First-principles data

HISS + transition-state theory with a kT/h prefactor gives defect-free O site near the all-amorphous interface of HfO$_{2}$ on In$_{3}$GaZn$_{2}$O$_{8}$ (1.2 Å into the amorphous HfO2 from interface 2, total charge +1, reaction: O-H → H on another O, sought towards the channel's middle) (remark: one path at one site in one model; not checked against measurements) a log10 of the ZPE-corrected forward rate constant in s⁻¹ at 125 °C of 10.1 and a log10 of the ZPE-corrected forward rate constant in s⁻¹ at 400 °C of 11.5.